First-principles data

According to RPBE on r²SCAN geometries, the recoil ejection of F from the surface of fluorinated (-111) surface of monoclinic HfO2 with 18.3 fluorine atoms per square nanometer (kick 50° from the outward normal at a random open azimuth to the F atom, which has 1 F-Hf bond to the surface and is outermost, 1.31 nm² cell at 0 K) (remark: not checked against measurements) has a ΔE for removal of neutral F to infinity (all atoms frozen) of 6.79 eV.